DFT results

At the transition-state theory on rev-vdW-DF2//r2SCAN+rVV10 level, MoO2Cl2 adsorbed on a full inhibitor layer of butylphosphonic acid (bound by BuPO3H2 + OH* → PC4H10O3* + H2O; 4.7 per nm²), less one molecule per cell, on amorphous Ta2O5 with 4.7 OH per nm² (1.27 nm² cell, gas at 10 Pa) (remark: not checked against measurements; one patch of a glass that a learned potential made; the reference layer relaxed to a lower form; the slab has a lower form; with estimated vibrations) shows a log10 of the equilibrium fractional coverage by the intact molecule, ignoring reactions (400 °C) of -6.4.

At the HSE06//r2SCAN+rVV10 level, hydroxylated m-HfO2 (001) surface, bridging OH density 7.6 nm⁻², following replacement of 1.9 OH nm⁻² by Br (1.05 nm² cell) shows a highest occupied level of the slab's upper half (relative to vacuum) of -7.37 eV and a lowest unoccupied level of the slab's upper half (relative to vacuum) of -2.40 eV.